Computed values

## Al substituting for Si at the coincidence interface of C54 TiSi2(001) with N-terminated wurtzite AlN(000-1), most stable site, one solute atom per 0.79 nm², matched at 4:9 surface cells, rotated by 0.1°, AlN strained by 2.5% and 1.9%, with a the shortest axis and c the longest
r²SCAN results
remark: an idealized interface, with no sites tried inside the AlN
smallest Al-Si spacing around the Al solute: 2.57 Å
smallest Al-Ti spacing around the Al solute: 2.76 Å
Al solute charge from Bader analysis: 1.28 e
Hirshfeld magnetic moment of the aluminum solute: 0.00 μB
atomic volume of the Al solute (Voronoi): 16.6 Å3